With sX-LDA, we obtain for α-O (at 3 gigapascals) a cell volume per atom of 12.0 A^3/atom.
Calculations on hexagonal IrRuGe [P-62m] with SevenNet-l3i5 (machine-learned potential) yield a formation enthalpy of -0.09 eV/atom.
Calculations on cubic TaW<sub>2</sub>Mo [F-43m] with LDA yield a lowest optical phonon frequency at Γ (imaginary shown as negative) of 173.6 1/cm.
Calculations on monoclinic BaSr<sub>3</sub>Mg<sub>2</sub>P<sub>4</sub> [Cm] with mBEEF yield a cell volume per atom of 27.9 A^3/atom.